DFT results

aqueous [Ru(CH2N5)(OH)(H2O)4], octahedral, singlet, ligand bound by 1 ring N; ligand, in any protonation state: 5-aminotetrazolate by ωB97M-V/SMD//B3LYP-D4 with no outer waters → Wiberg index of the bond between ruthenium and the ligand's endocyclic nitrogen 0.51, Wiberg bond index (WBI) between Ru and the hydroxo ligand 0.46, smallest Wiberg bond order among the Ru–OH2 bonds 0.21, highest Wiberg bond index (WBI) between Ru and a coordinated water molecule 0.28